Computed values

Compound	Space group	Method	Remark	Formation energy referenced to the P3m1 phases of Ga5Al3N3As5 and Ga5Al3N3Sb5 [meV/atom]
trigonal Al3Ga5N3SbAs4	No. 156	PBE+D2	doubtful: it includes the strain energy of another functional's geometry	14.58